compound	symmetry	system	functional	result
orthorhombic LaPd<sub>2</sub>As<sub>2</sub> (lanthanum palladium arsenide)	Fmmm	-	optB88-vdW	density of states within about 0.4 eV of the Fermi energy 0.355 states/eV per atom
tetragonal CaLa<sub>2</sub>GeO	P4/mmm	cell parameters taken from CaLa<sub>2</sub>SnO	vdW-DF3-opt2	density of states within about 0.2 eV of the Fermi energy 0.863 states/eV per atom